Simulation summary

LiSi6N4 in Cc by DFT (r2SCAN) => scattering efficiency S of the strongest band at Raman shifts above 50 cm⁻¹ 87.4 10⁻⁹ per cm and steradian, total Raman scattering efficiency above 50 cm⁻¹ (excluding LO modes) 1098.4 10⁻⁹ per cm and steradian, integrated intensity of the strongest Raman mode normalized to the total spectral area 8 %, highest Γ-point phonon frequency without LO–TO splitting 1208 cm^-1